an O vacancy near the interface of HfO2 on Ga-terminated GaAs(001), 3.5 Å into the amorphous HfO2 from interface 2, the lower cation-terminated (001) face of GaAs against HfO2, at a site bonded to 2 Hf
functional: HSE
remark: one site in one model; one charge is only metastable; includes a wider rearrangement of the stack; the defect moves or rebonds away from this site; a lower structure may be missing; this method missed its lab check; includes rebonding
vertical charge transition level above the GaAs VBM (charge +1 → +2): 0.56 eV
reorganization energy in the final charge state, q = +1 → +2: 1.97 eV
1D configuration coordinate offset ΔQ, charge states +2/+1: 22.8 amu^½ Å